DFT results

rev-vdW-DF2 gives the dissociation of adsorbed BH<sub>3</sub> into adsorbed BH<sub>2</sub> and H on (CH<sub>3</sub>)<sub>3</sub>CN-precovered Mo(321) (3.0 (CH<sub>3</sub>)<sub>3</sub>CN per nm²) (1.67 nm² cell) (remark: the layer has a lower arrangement that the search missed; counts from the reactant's rearranged layer; the search may have missed a lower arrangement of the layer) a d<sub>TS</sub>(B-H), breaking bond of 1.67 Å, a magnitude of the imaginary vibrational wavenumber at the saddle point, slab kept rigid of 455 1/cm, a net Bader charge of the adsorbate at the transition state of -0.95 e and a ZPE correction to E<sub>a</sub>,fwd of -0.04 eV.